Calculated properties

Compound & Space group & System & Method & Remark & E$_f$ [eV] \\
\hline
CuRh$_2$Se$_4$ & I4$_1$/amd, #141 & neutral Rh antisite on the Cu site, 28-atom cell, chemical potentials of the pure elements & PBEsol & - & 0.12 \\
SnSi4Ge5 & I-4m2 & neutral Ge vacancy (site 1 of 3), 30-atom cell, from the pure elements & r2SCAN+rVV10 & - & 1.47 \\
TaPt$_3$SSe$_7$ & P3m1, #156 & neutral S antisite on the Se site (site 5 of 7), 36-atom cell, chemical potentials of the pure elements & PET-OMAD-S (machine-learned potential) & doubtful: it includes the strain energy of another functional's geometry & -0.53 \\
Al$_7$Te$_{10}$ & R32, #155 & neutral missing Al atom (site 1 of 3), in the tellurium-rich limit, using a cell of 34 atoms & PBE+D3(BJ) & doubtful: it includes the strain energy of another functional's geometry & 1.17 \\
wurtzite CdS & - & neutral missing Cd atom, in the cadmium-rich limit, using a cell of 36 atoms & PET-OMat-S (machine-learned potential) & - & 3.72 \\
NiAl$_7$ & C2/m, #12 & neutral N at an interstitial site, 32-atom cell, chemical potentials of the pure elements & r2SCAN & doubtful: it includes the strain energy of another functional's geometry & -0.28 \\
Sb$_4$Te$_5$Se & P1, #1 & neutral H at an interstitial site, 30-atom cell, chemical potentials of the pure elements & MACE-MPA-0+D3(BJ) (machine-learned potential) & - & 0.53 \\
Na2Mn2AsSb & P4mm & neutral Mn vacancy, 24-atom cell, from the pure elements & SevenNet-0 (machine-learned potential) & - & 0.08 \\